crystal & symmetry & system & theory & remark & ε(0) \\
\hline
As2 Ca1 Sr1 Zn1 & Cmc2_1 & - & DFT (PBEsol) & doubtful & 18 \\
Ba4 Lu1 O10 Y3 & Cm & -3% biaxial strain parallel to (010), zero out-of-plane strain & DFT (PBEsol) & - & 15 \\
K2 Mg1 Si1 Te4 & I-4 & - & DFT (PBEsol) & - & 12 \\
ScGa2AlN4 & Pmm2 & - & r²SCAN+D3(BJ) & - & 10 \\
Ge1 Hf2 O8 Sn1 & C222 & - & r2SCAN meta-GGA & - & 11 \\
H1 Na1 & P6_3/mmc & - & r²SCAN+D4 & - & 9 \\
Cu1 La2 Li1 O2 S2 & P-4m2 & biaxially strained by +1.6% in the (100) plane & DFT (PBEsol) & - & 21 \\
Be1 Cs4 P2 & R-3m & - & DFT (PBEsol) & - & 10 \\